DFT results

LDA predicts that KAuH3 [I4/mmm] (remark: doubtful) has an electron effective mass m* of 0.23 mₑ. r2SCAN-L gives tetragonal intermetallic AlGaSnBi2 [P4_2/mmc, No. 131] (remark: doubtful: it includes the strain energy of another functional's geometry) a total energy with respect to the P4/nmm-ordered phase of -0.648 meV atom⁻¹. HSE predicts that AuSnBi [I4mm] (remark: doubtful: it includes the strain energy of another functional's geometry) has a ΔH_f of 0.06 eV atom⁻¹. GGA-PBEsol predicts that triclinic Br2CuFeI2 [P1, No. 1] (-1% biaxial strain in the (001) plane) has an orientationally averaged effective hole mass (harmonic average) of 1.122 mₑ, a largest local spin magnetic moment μ_spin of 3.465 μ_B, an energy relative to the unstrained structure of 0.194 meV atom⁻¹ and an avg. in-plane stress (+ = tension) of -0.106 GPa.